First-principles data

When a sodium-on-zirconium substitution in ZrSi2 in C2/c (1 in 10) is calculated with r2SCAN+SOC, the electronic density of states near the Fermi level (within about 0.4 eV) is 0.205 states/eV per atom.
We ran r2SCAN on an arsenic-on-selenium substitution (9-fold site) in BaTiSe3 in P3m1 (16.7% As) (remark: doubtful) and found that its M_tot per cell is 0.280 Bohr magnetons and its largest atomic spin magnetic moment is 0.049 Bohr magnetons.
When a zirconium-on-titanium substitution (13-fold site) in Ti4MnAu3 in P4/mmm (25% Zr) is calculated with r2SCAN, the electronic density of states near the Fermi level (within about 0.4 eV) is 0.766 states/eV per atom, the spin polarisation of the electronic states near the Fermi level is 10.39 %, the M_tot per cell is 1.999 Bohr magnetons and the largest atomic spin magnetic moment is 0.882 Bohr magnetons.
When the (100) surface plane of V5Al3 in I4/mmm (7.3 Å film) is calculated with r2SCAN+D3(BJ)-ATM, the specific surface energy is 2.42 J m-2.
We ran r2SCAN on the (101) surface plane of Ba5O4 in I4/m (9.3 Å film) and found that its electron affinity χ is 2.38 eV.
When K4AgCl5 in I4 is calculated with sX-LDA, the computed bandgap is 4.51 eV.
When Ba2GeP2 in P2_1/c is calculated with rMS-RPBEl (remark: doubtful: it includes the strain energy of another functional's geometry), the formation enthalpy is -0.92 eV/atom.
When Cd substituting for Cu in KCuBi2S4 in P21 (1 in 4) is calculated with HSE06, the computed largest energy gap near the Fermi level is 1.295 eV and the computed ε(lowest unoccupied) − ε(highest occupied) is 0.000 eV.
When Mn substituting for Zn (site 1 of 2) in MgCd3Zn2O6 in Cm (1 in 4) is calculated with r2SCAN, the unit cell dimension a is 18.21 Å, the unit-cell parameter b is 3.424 Å, the lattice parameter c is 5.370 Å, the mean distance between the dopant and its 4 nearest neighbours is 2.028 Å and the relative change in volume per atom is 1.076 %.
We ran AM05+U on NbO in Pm-3m and found that its electronic density of states near the Fermi level (within about 0.4 eV) is 0.414 states/eV per atom.
When Mo substituting for Si in Co3Si in P63/mmc (1 in 6) is calculated with HSE06 (remark: doubtful: a missing or small moment may come from starting with too little spin, or none), the electronic density of states near the Fermi level (within about 0.4 eV) is 0.524 states/eV per atom.
Measurements on BaF2 (Fm-3m) find a band gap of 11.0 eV (cubic fluorite). When cubic BaF2 in Fm-3m is calculated with HSE06, the computed largest energy gap near the Fermi level is 8.738 eV and the computed ε(lowest unoccupied) − ε(highest occupied) is 8.738 eV.